Task: estimate the PBE+D3(BJ) result for 1T-titanium(IV) selenide (space group P-3m1).
Answer: density 5.558 g/cm³, mean distance to the nearest neighbour 2.541 Å, lattice constant a 3.482 Å, lattice constant c 5.856 Å and mean distance from the Ti site to its 6 nearest neighbours 2.541 Å
Measurements on it find a density of 5.26 g/cm³ (hexagonal) and a = 3.54 Å (CdI2 type).

Q: What does PET-OMat-S+D3(BJ) (machine-learned potential) give for AlN (space group F-43m)?
A: The energy relative to the wurtzite structure is 21.10 meV/atom.